With DFT (r2SCAN), we obtain for orthorhombic Ba3In9Bi2 (Immm) a (ρλ)_max (worst transport axis) of 37.3 ×10⁻¹⁶ Ω m².
Calculations on monoclinic Sr2ScTiO6 (C2/m) with DFT (r2SCAN) yield a (ρλ)_max (worst transport axis) of 29.7 ×10⁻¹⁶ Ω m² and a degree of transport spin polarisation of -100 %.
With DFT (r2SCAN), we obtain for monoclinic Sc4SeS4 (C2/m) a (ρλ)_max (worst transport axis) of 24.7 ×10⁻¹⁶ Ω m².
With DFT (r2SCAN), we obtain for rhombohedral Ti2AlC (R3m) a (ρλ)_max (worst transport axis) of 101 ×10⁻¹⁶ Ω m².